DFT (PBEsol) run on tetragonal CaCo₄In₆ [I4̄2m, No. 121], (001) facet, 14.3 Å thick finished: mean density of states in a window of roughly ±0.2 eV centred on E_F = 1.063 states/eV per atom, electron spin polarization in an energy window around E_F = -34.69 %, maximum local spin moment = 0.909 μB
BEEF-vdW run on monoclinic NiTa₂S₆ [C2/m, No. 12] finished: mean density of states in a window of roughly ±0.2 eV centred on E_F = 0.147 states/eV per atom